First-principles data

Crystal	Symmetry	Functional	Result	experimental value
orthorhombic Pd₃Co₃Fe₂	Pmmm, No. 47	EAM (force field)	arithmetic mean of the Voigt and Reuss shear moduli 56.40 GPa; polycrystalline Young's modulus (Hill) 152.9 GPa	-
hexagonal TiIn₂MnO₆	P6̄m2, No. 187	PET-OMat-S (machine-learned potential)	arithmetic mean of the Voigt and Reuss shear moduli 47.50 GPa; polycrystalline Young's modulus (Hill) 124.1 GPa; elastic stiffness coefficient c11 215.0 GPa; elastic stiffness coefficient c12 140.1 GPa; elastic stiffness coefficient c13 67.96 GPa; elastic stiffness coefficient c33 101.1 GPa	-
orthorhombic SnGe₉	Imm2, No. 44	PET-OMat-S (machine-learned potential)	arithmetic mean of the Voigt and Reuss shear moduli 37.21 GPa; polycrystalline Young's modulus (Hill) 90.31 GPa	-
β-tin(IV) nitride	P6₃/m, No. 176	SevenNet-l3i5+D3(BJ) (machine-learned potential)	arithmetic mean of the Voigt and Reuss shear moduli 34.42 GPa; polycrystalline Young's modulus (Hill) 93.36 GPa; elastic stiffness coefficient c11 145.8 GPa; elastic stiffness coefficient c12 94.61 GPa; elastic stiffness coefficient c13 67.35 GPa; elastic stiffness coefficient c33 230.9 GPa	Sn3N4 (γ, spinel, Fd-3m): shear modulus = 64 GPa (nanoindentation)